Simulation summary

orthorhombic Rh<sub>2</sub>CdZn<sub>3</sub> in Cmmm, #65; MS0; density of states within about 0.2 eV of the Fermi energy: 0.326 states/eV per atom